gaseous HfF2(NH3), name: amminedifluorohafnium
functional: ωB97M-V//ωB97X-D3(BJ)
hafnium 5d content of the orbital containing the added electron in the fragmented negative ion: 92 %
fraction of the fragmented anion's excess-electron orbital lying outside the occupied free-atom shells: 5 %
r.m.s. radius of the captured electron's orbital in the anion after dissociation: 1.5 Å